Simulation summary

We ran r2SCAN molecular dynamics on the recoil ejection of SiCl from the surface of H/Si(111) (initially one H atop each surface Si) with 0.9 × 10¹⁴ cm⁻² of the H replaced by Cl (whole SiCl group kicked along the outward surface normal, 3 Si–Si bonds to the surface, group's Si atom 2.09 Å below the topmost atom, 1.15 nm² cell, 0 K) (remark: this method missed its lab check on differences between elements' cohesive energies; the threshold for a recoil of one of its atoms alone could be quite different) and found that its threshold recoil energy Eth is 9.27 eV and its threshold recoil energy normalized to the frozen-atom removal energy is 1.47. We ran r2SCAN molecular dynamics on the recoil ejection of O from the surface of initially bare TiN(100), then modified (N replaced by 2 O: 5.6 per nm²) (O recoil perpendicular to and away from the surface, site 0.02 Å below the outermost atom, 2 O–Ti surface bonds, cell area 0.71 nm², 0 K) (remark: not checked against measurements) and found that its threshold recoil energy Eth is 11.6 eV and its threshold recoil energy normalized to the frozen-atom removal energy is 1.40.